HfSSe, sheet / PBEsol / electron affinity (EA) 5.22 eV
MoW₂S₄Te₂ (Cm, monoclinic), sheet, 1 layer thick / r2SCAN+rVV10 (remark: doubtful) / electron affinity (EA) 3.27 eV
CdFrI₃ (001) (C2/m, monoclinic), slab thickness = 6.1 Å / r2SCAN / electron affinity (EA) 2.44 eV
AgNa₂Cl₃ (100) (I4/mmm, tetragonal), slab thickness = 7.8 Å / LAK / electron affinity (EA) 2.51 eV
CsLiCd3O4 (Cm), (010) surface, 5.6 Å film / TM / electron affinity (EA) 3.47 eV
Zn4O3S (I-42m), (100) surface, 9.6 Å film / r2SCAN / electron affinity (EA) 4.31 eV
paratellurite (tellurium dioxide), (101) facet, slab thickness = 12.2 Å / r2SCAN / electron affinity (EA) 3.29 eV
Al₂PN (010) (Cm, monoclinic), slab thickness = 10.4 Å / PBEsol+D3 / electron affinity (EA) 3.14 eV
Mg₂STe (110) (I-42d, tetragonal), slab thickness = 4.3 Å / PBEsol / electron affinity (EA) 3.14 eV
GeO₂ (germanium dioxide) (C2/m, monoclinic), (001) facet, slab thickness = 6.0 Å / HSE06 / electron affinity (EA) 4.88 eV
K2AgAuS2 (C2/m), (100) surface, 12.1 Å film / r2SCAN / electron affinity (EA) 1.95 eV
Al₂Ga₃SbN₃As₃ (10-10) (P31m, trigonal), slab thickness = 10.3 Å / PBEsol / electron affinity (EA) 4.21 eV
ZnBeS₂, (010) film, thickness ≈ 12 Å, indexed as {10-10} in the underlying hexagonal cell / HSE06 / electron affinity (EA) 2.40 eV
GeSbTe (Pnna, orthorhombic), sheet, 2 monolayers / HSE06+D3(BJ) / electron affinity (EA) 3.78 eV
AgGaTe2 (R3m), (11-20) surface, 11.1 Å film / PBEsol+D3 / electron affinity (EA) 4.62 eV
Sc₂Se₃ (scandium(III) selenide) (P2₁/m, monoclinic), (010) facet, slab thickness = 3.8 Å / LDA / electron affinity (EA) 4.57 eV
In₅N₃P₂ (11-20) (R3m, rhombohedral), slab thickness = 3.7 Å / HSE06 / electron affinity (EA) 3.66 eV
GaCd₂CuS₄ (010) (Cm, monoclinic), slab thickness = 3.9 Å / r2SCAN / electron affinity (EA) 3.57 eV
ReMoS₄ (Cm, monoclinic), sheet, 1 layer thick / HSE03 / electron affinity (EA) 4.31 eV
Al₄GaN₂As₃ (11-20) (R3m, rhombohedral), slab thickness = 3.7 Å / r2SCAN (remark: doubtful: the cells may differ in a second way, such as a distortion that only some of them made, so their differences needn't come from the stated change) / electron affinity (EA) 3.49 eV
ScSb₅Se₆Te₃ (Cm, monoclinic), sheet, 2 monolayers / HSE06+D3 (remark: doubtful) / electron affinity (EA) 3.71 eV
Y2CI2 (P-3m1), sheet, 1 layer / r2SCAN+rVV10 / electron affinity (EA) 4.53 eV
In₂Tl₃I₅ (110) (C2/m, monoclinic), slab thickness = 9.2 Å / PBEsol / electron affinity (EA) 3.12 eV
CaCsSbBr₆ (11-20) (P312, trigonal), slab thickness = 3.7 Å / r2SCAN / electron affinity (EA) 4.05 eV